Relaxed structures from a DFT study of Si3Ge (P-4m2) with Mn on 2.08% of the Si sites (7.5×10²⁰ cm⁻³); ordered alloy, periodic array of neutral dopants, site beside 2 Si and 2 Ge, at the undoped r2SCAN lattice

They can include metastable forms, forms that only their symmetry keeps from distorting, and reference structures, such as a clean host or a free molecule. Many lattices were held, and may come from another functional.

A doped cell (16 Ge, 1 Mn and 47 Si atoms, net moment 3 μB), relaxed in r2SCAN on the undoped crystal's lattice:
64
Lattice="0 0 -10.9852 7.7711 7.7711 5.4926 7.7711 -7.7711 -5.4926" pbc="T T T"
Ge 7.768 -7.767 -16.471
Si 7.705 -5.828 -15.062
Si 5.827 -3.885 -12.388
Si 9.714 -3.819 -12.401
Ge 3.887 -3.884 -10.985
Ge 7.775 -3.882 -10.992
Ge 11.653 -3.882 -10.992
Ge 3.889 0.004 -10.978
Si 7.779 -5.828 -9.592
Si 3.886 -1.944 -9.583
Si 7.769 -1.941 -9.579
Si 11.658 -1.941 -9.579
Si 3.952 1.943 -9.569
Si 7.791 1.943 -9.583
Si 11.637 1.943 -9.583
Si 5.834 -5.828 -8.243
Si 5.826 -1.94 -8.239
Si 9.714 -1.949 -8.235
Mn 1.943 1.943 -8.239
Si 5.867 1.943 -8.233
Si 9.714 1.943 -8.233
Si 13.561 1.943 -8.233
Si 5.826 -3.884 -6.899
Si 9.714 -3.893 -6.886
Si 1.943 -0.066 -6.908
Si 5.83 0 -6.895
Si 9.714 -0.003 -6.894
Si 13.598 0 -6.895
Si 5.83 3.886 -6.895
Si 9.714 3.888 -6.894
Ge 3.885 -3.886 -5.493
Ge 7.768 -3.889 -5.485
Ge 0.004 -0.004 -5.5
Ge 3.882 -0.004 -5.5
Ge 7.769 -0.002 -5.493
Ge 11.658 -0.002 -5.493
Ge 7.769 3.887 -5.493
Si 3.887 -1.945 -4.086
Si 7.771 -1.941 -4.09
Si 11.657 -1.941 -4.09
Si 3.878 1.943 -4.099
Si 7.768 1.943 -4.092
Si 11.659 1.943 -4.092
Si 7.771 5.827 -4.09
Si 9.714 -1.904 -2.752
Si 9.714 1.943 -2.752
Si 9.714 5.79 -2.752
Si 1.943 -1.937 -2.743
Si 5.831 -1.945 -2.746
Si 1.943 1.943 -2.746
Si 5.822 1.943 -2.75
Si 5.831 5.831 -2.746
Si 1.943 0.008 -1.393
Si 5.83 -0.002 -1.407
Si 9.714 0.02 -1.402
Si 13.597 -0.002 -1.407
Si 5.83 3.887 -1.407
Si 9.714 3.866 -1.402
Ge 7.772 0.001 0
Ge 11.656 0.001 0
Ge 3.889 3.882 0.007
Ge 7.772 3.885 0
Si 7.769 5.826 1.407
Si 5.826 5.826 2.746

A doped cell (16 Ge, 1 Mn and 47 Si atoms, net moment 3 μB), relaxed in r2SCAN on the undoped crystal's lattice:
64
Lattice="0 0 -10.9852 7.7711 7.7711 5.4926 7.7711 -7.7711 -5.4926" pbc="T T T"
Mn 7.769 -5.816 -15.004
Si 5.817 -3.892 -12.384
Si 9.727 -3.893 -12.386
Ge 7.772 -7.759 -10.995
Ge 3.878 -3.875 -10.977
Ge 7.772 -3.895 -10.995
Si 7.773 -5.826 -9.584
Si 7.773 -1.951 -9.589
Si 3.879 -1.931 -9.582
Si 11.666 -1.931 -9.582
Si 3.933 1.945 -9.586
Si 7.772 1.944 -9.59
Si 11.611 1.945 -9.586
Si 5.827 -5.826 -8.247
Si 1.942 -1.928 -8.237
Si 5.826 -1.938 -8.249
Si 9.719 -1.939 -8.248
Si 13.603 -1.929 -8.237
Si 2.041 1.943 -8.228
Si 5.856 1.945 -8.238
Si 9.688 1.945 -8.238
Si 13.5 1.944 -8.225
Si 5.821 -3.884 -6.905
Si 9.723 -3.884 -6.905
Si 1.957 0.01 -6.892
Si 5.832 -0.002 -6.897
Si 9.713 -0.002 -6.897
Si 13.587 0.009 -6.891
Si 5.832 3.892 -6.897
Si 9.713 3.892 -6.897
Ge 7.773 -7.763 -5.521
Ge 7.772 -3.879 -5.528
Ge 3.896 -0.007 -5.484
Ge 7.772 -0.002 -5.491
Ge 11.648 -0.007 -5.483
Ge 3.895 3.896 -5.485
Ge 7.772 3.894 -5.491
Si 7.772 -1.958 -4.09
Si 3.894 -1.95 -4.089
Si 11.651 -1.95 -4.088
Si 3.892 1.945 -4.095
Si 7.773 1.946 -4.088
Si 11.653 1.945 -4.095
Si 7.772 5.851 -4.09
Si 1.947 -1.941 -2.754
Si 13.598 -1.941 -2.754
Si 1.948 1.945 -2.754
Si 5.832 -1.953 -2.745
Si 9.713 -1.954 -2.745
Si 5.831 1.945 -2.745
Si 9.714 1.944 -2.744
Si 1.951 0.005 -1.411
Si 5.832 -0.005 -1.408
Si 9.712 -0.005 -1.408
Si 13.594 0.006 -1.41
Si 5.832 3.894 -1.408
Si 9.712 3.894 -1.408
Ge 3.891 0.004 -0.004
Ge 7.772 -0.003 -0.002
Ge 11.653 0.004 -0.004
Ge 3.891 3.886 -0.004
Ge 7.772 3.891 -0.002
Ge 11.653 3.886 -0.004
Si 7.773 5.84 1.397
